First-principles data

With MS-B86bl, we obtain for orthorhombic SrSbAs [Cmcm, #63] (constrained to the SrBiAs lattice) a calculated band gap of 0.00 eV.
Calculations on hexagonal BaAuP [P63/mmc, #194] with HSE06 yield a calculated band gap of 0.00 eV.
With HSE06, we obtain for orthorhombic BaPb2 [Pnma, #62] (remark: doubtful: the gap is so narrow that the bands may be crossed or inverted) a calculated band gap of 0.09 eV.
Calculations on triclinic BaAu2SiTe3Se [P1, #1] with evGW0@r2SCAN yield a calculated band gap of 1.65 eV.
With HSE06+D3(BJ), we obtain for chalcopyrite CuAlSe2 a calculated band gap of 2.36 eV. Experimentally, it has a band gap of 2.6 eV.
With HSE06, we obtain for trigonal NaMgTeI [P3m1, #156] a calculated band gap of 3.41 eV.
With r2SCAN, we obtain for tetragonal Ga2At3 [I41/amd, #141] (+1.5% (110) biaxial strain, out-of-plane dimension fixed) a calculated band gap of 0.00 eV.
Calculations on tetragonal ordered Mg0.4Zn0.6O [I4/mmm, #139] (biaxial ε_∥ = +2%, (001) plane) with PBEsol yield a calculated band gap of 1.43 eV. In experiments on Mg0.4Zn0.6O (alloy, wurtzite, P63mc), the optical gap is 4.35 eV (film, 298 K, direct-gap plot, excitonic edge, barrier layer, optical transmittance).
Calculations on cadmoselite (CdSe) (biaxial ε_∥ = -0.8%, (11-20) plane) with mBJ yield a calculated band gap of 1.96 eV. Experimentally, unstrained CdSe (P63mc) has a band gap of 1.7 eV (300 K).
With vdW-DF3-opt2, we obtain for rhombohedral Ba2NiLi [R3m, #160] a calculated band gap of 0.00 eV.
With HSE06+D3(BJ), we obtain for HfSn2S5Se [Cm] (-4.5% uniaxial strain along [001], other dimensions held) a calculated band gap of 1.48 eV.
With MS0, we obtain for Sr5Ca3Ru2N8 [P1] a calculated band gap of 0.29 eV.
With DD-PBE0, we obtain for RbSc2F7 [Cmmm] a calculated band gap of 11.49 eV.
With HSE06+D3(BJ), we obtain for orthorhombic ordered SnS0.5Se1.5 [Pmn21, #31] a calculated band gap of 1.26 eV.
Calculations on chalcopyrite AgInSe2 [I-42d] (-4.5% uniaxial strain along [110]) with HSE06 yield a calculated band gap of 0.95 eV. Experimentally, unstrained AgInSe2 (chalcopyrite, I-42d) has a band gap of 1.24 eV (300 K).
Calculations on rhombohedral HgSnF6 [R-3, #148] (constrained to the HgPbF6 lattice) with HSE06 yield a calculated band gap of 4.42 eV.
Calculations on In2GaAl2Sb5 [I-4m2] with GW (G0W0@HSE06) yield a calculated band gap of 1.23 eV.
With optB88-vdW, we obtain for trigonal Hf2CN4 [P-3m1, #164] a calculated band gap of 2.44 eV.
With HSE06, we obtain for tetragonal TaAu [P4/nmm, #129] (uniaxially strained by -1.2% along [100]) a calculated band gap of 0.00 eV.
With rev-vdW-DF2, we obtain for tetragonal TaRu2Cu [I-4m2, #119] a calculated band gap of 0.00 eV.
With DD-PBE0, we obtain for monoclinic BaSrPb4Te6 [C2/m, #12] a calculated band gap of 1.64 eV.
With WC, we obtain for rhombohedral ordered Sc0.5Ga0.5N [R-3m, #166] (uniaxially strained by +0.8% along [11-20]) a calculated band gap of 1.34 eV.
With HISS, we obtain for TiPtAu [P4/nmm] a calculated band gap of 0.00 eV.
Calculations on Al4InP3Se3 [Pmm2] with RS-DDH yield a calculated band gap of 2.06 eV.